| Crystal | Space group | Functional | Result |
|---|---|---|---|
| K2MgSn | P63/mmc | r2SCAN+rVV10 | calculated minimum direct band gap 0.11 eV |
| Tl2Cd2ICl5 | Imm2 | HSE06 | calculated minimum direct band gap 2.92 eV |
| RbCdIn2P3 | Ama2 | HSE06 | calculated minimum direct band gap 0.79 eV |
| KAuO2 | Pmmm | r2SCAN+rVV10 | calculated minimum direct band gap 2.00 eV |
| KPt2S3 | R-3m | HSE06 | calculated minimum direct band gap 2.12 eV |
| Ra2YNbO6 | Fm-3m | r2SCANh | calculated minimum direct band gap 4.36 eV; crystal density 7.84 g cm⁻³ |
| Cr2ThO6 | Fddd | r2SCAN+rVV10 | calculated minimum direct band gap 0.68 eV |
| CuMoF4 | I4_1md | r2SCAN+U | calculated minimum direct band gap 1.68 eV |
| Li2Sr3FeN3 | Pmmm | r2SCAN | calculated minimum direct band gap 0.85 eV |
| AlSb2Te2Cl4 | P-1 | HSE06 | calculated minimum direct band gap 1.42 eV |
| NaBa2OsO6 | Fm-3m | HSE06 | calculated minimum direct band gap 0.88 eV; crystal density 6.81 g cm⁻³ |
| RbAuF2 | R-3m | HSE06 | calculated minimum direct band gap 5.37 eV |